Simulation summary

When La6MgSi2 (space group Immm, no. 71) is calculated with r2SCAN meta-GGA, the product of resistivity and electron mean free path along the least favourable axis is 56.0 ×10⁻¹⁶ Ω m² and the degree of transport spin polarisation is 8 %.
We ran r2SCAN meta-GGA on niobium indium carbide (space group R-3m, no. 166) and found that its product of resistivity and electron mean free path along the least favourable axis is 14.0 ×10⁻¹⁶ Ω m².
We ran r2SCAN meta-GGA on YZr2 (space group Cmcm, no. 63) and found that its product of resistivity and electron mean free path along the least favourable axis is 23.7 ×10⁻¹⁶ Ω m².
When Zr2Ni2Zn (space group Immm, no. 71) is calculated with r2SCAN meta-GGA, the product of resistivity and electron mean free path along the least favourable axis is 17.5 ×10⁻¹⁶ Ω m².
When HfOs2 (space group P63/mmc, no. 194) is calculated with r2SCAN meta-GGA, the product of resistivity and electron mean free path along the least favourable axis is 20.7 ×10⁻¹⁶ Ω m².
We ran r2SCAN meta-GGA on V3MnAl2 (space group P4mm, no. 99) and found that its product of resistivity and electron mean free path along the least favourable axis is 652 ×10⁻¹⁶ Ω m² and its degree of transport spin polarisation is 55 %.
We ran r2SCAN meta-GGA on Sc6As3Se2S (space group C2/m) and found that its product of resistivity and electron mean free path along the least favourable axis is 18.6 ×10⁻¹⁶ Ω m².
We ran r2SCAN meta-GGA on Sr2Pt4Ga3Ge (space group P-4m2, no. 115) and found that its product of resistivity and electron mean free path along the least favourable axis is 37.7 ×10⁻¹⁶ Ω m².
When V4Rh3Ir2 (space group C2/m, no. 12) is calculated with r2SCAN meta-GGA, the product of resistivity and electron mean free path along the least favourable axis is 19.9 ×10⁻¹⁶ Ω m².
When Ni5ZnB2 (space group Immm) is calculated with r2SCAN meta-GGA, the product of resistivity and electron mean free path along the least favourable axis is 22.8 ×10⁻¹⁶ Ω m².
When Ca2ZnOsO6 (space group P21/c) is calculated with r2SCAN meta-GGA, the product of resistivity and electron mean free path along the least favourable axis is 170 ×10⁻¹⁶ Ω m² and the degree of transport spin polarisation is 100 %.
We ran r2SCAN meta-GGA on Y6ScPd3 (space group Cmc21, no. 36) and found that its product of resistivity and electron mean free path along the least favourable axis is 98.1 ×10⁻¹⁶ Ω m² and its degree of transport spin polarisation is 6 %.
We ran r2SCAN meta-GGA on LaPd2Al (space group Pnma, no. 62) and found that its product of resistivity and electron mean free path along the least favourable axis is 27.6 ×10⁻¹⁶ Ω m².
When Ta4GaAlB2 (space group P-6m2) is calculated with r2SCAN meta-GGA, the product of resistivity and electron mean free path along the least favourable axis is 24.3 ×10⁻¹⁶ Ω m².
We ran r2SCAN meta-GGA on YMgZr2Ir4 (space group R-3m, no. 166) and found that its product of resistivity and electron mean free path along the least favourable axis is 15.8 ×10⁻¹⁶ Ω m² and its degree of transport spin polarisation is 77 %.
When HfZr4 (space group Imma, no. 74) is calculated with r2SCAN meta-GGA, the product of resistivity and electron mean free path along the least favourable axis is 16.4 ×10⁻¹⁶ Ω m².